Calculated properties

tetragonal Zn2CuRh (space group I4/mmm) by r2SCAN => number of electrons in occupied 4d states per Rh atom 8.9, occupied Rh 4d band centre relative to E_F -2.40 eV, number of electrons in occupied 3d states per Cu atom 9.8, occupied Cu 3d band centre relative to E_F -3.29 eV, number of electrons in occupied 3d states per Zn atom 10, occupied Zn 3d band centre relative to E_F -7.48 eV
tetragonal La5Si2Sb (space group I4/mcm) by r2SCAN => number of electrons in occupied 5s states per Sb atom 1.5, occupied Sb 5s band centre relative to E_F -9.41 eV, number of electrons in occupied 5p states per Sb atom 3.7, occupied Sb 5p band centre relative to E_F -2.72 eV
ThCr2Si2-type Co2SrP2 by r2SCAN => number of electrons in occupied 3d states per Co atom 8.0, occupied Co 3d band centre relative to E_F -2.34 eV, number of electrons in occupied 3p states per P atom 4.0, occupied P 3p band centre relative to E_F -4.39 eV
orthorhombic InScBa2Se5 (space group Cmc21) by r2SCAN+rVV10 => number of electrons in occupied 5p states per Ba atom 6.0, mean energy of the filled barium 5p states measured from the valence band edge -12.22 eV, number of electrons in occupied 3d states per Sc atom 1.6, number of electrons in occupied 5s states per In atom 1.0, mean energy of the filled indium 5s states measured from the valence band edge -6.04 eV, number of electrons in occupied 5p states per In atom 1.7